r²SCAN predicts that an N dangling bond back-bonded to two Si with H added, near the interface of Si3N4 with the polar faces of GaN (3.4 Å into the amorphous Si3N4 from interface 2, the N face, (000-1), of GaN against Si3N4) (remark: one site in one model; a lower structure may be missing; a form with H as a separate proton is probably lower; not checked against measurements) has an E_bind(H) referenced to H interstitial 1.8 Å deep in a-Si3N4, E_F = E_V of GaN, positive for binding of -0.96 eV.